Computed values

1. LiMnWCl₆ [P312]: r2SCAN+U calculated band gap 4.20 eV
2. ZnHf(BO₃)₂ [R3]: PBE volume 10.2 Å³/atom
3. silver plumbite (Ag₂PbO₂) [C2/c]: r2SCAN+rVV10 bulk modulus 55 GPa
4. tetragonal strontium hafnate [I4/mcm]: PBE0 net magnetic moment 0.00 μB/atom